| compound | symmetry | system | theory | remark | result |
|---|---|---|---|---|---|
| CuRu3 | P-6m2, #187 | - | MACE-MPA-0 (machine-learned potential) | - | bulk modulus 255 GPa |
| otavite (CdCO3) | - | -0.75% uniaxial strain along [0001] | GGA-PBEsol | doubtful | lattice thermal conductivity across the c axis at 300 K 4.139 W/(m K) |
| BN | P-6m2 | -3% biaxial strain in the (0001) plane | rev-vdW-DF2 | - | energy relative to the unstrained cell 58.24 meV/atom; mean in-plane stress, positive in tension -37.52 GPa |
| CuAu-ordered InGaP2 | - | +3% biaxial strain in the (001) plane | PET-OMat-S+D3(BJ) (machine-learned potential) | - | energy relative to the unstrained cell 12.34 meV/atom; mean in-plane stress, positive in tension 2.829 GPa |
| InAlN2 | R3m, #160 | +1.5% biaxial strain in the (0001) plane | PET-OMAD-S+D3(BJ) (machine-learned potential) | - | volume 12.9 Å³/atom |
| rock-salt CaSe | Fm-3m | at 4 GPa | PBEsol+D3 | - | mean electron mass 0.33 m_e |
| CsYTe2 | R-3m, #166 | - | DFT-LDA | - | hole mass (harmonic mean over directions) 0.303 m_e; shear modulus (Hill average) 18.74 GPa; Young's modulus (Hill average) 47.25 GPa; elastic constant C11 55.43 GPa; elastic constant C12 16.03 GPa |
| WNb | Pm-3m, #221 | on the lattice of WMo | DFT-LDA | without LO-TO splitting | top optical phonon 262 cm-1 |